Computed values

* amorphous form of InGaZnO4, O atom (bonded to 1 In and 2 Ga; 3.99 Å from the defect) at interstitial H (charge -1; as H on metal; nearest metals Zn at 1.6 Å, In at 2.1 Å, Zn at 2.8 Å, In at 3.0 Å and Ga at 3.3 Å): HSE06 on r²SCAN geometries (remark: such values missed their lab check; a learned potential made the glass; usually not the lowest form at this charge) quadrupole coupling C_Q of ¹⁷O 5.24 MHz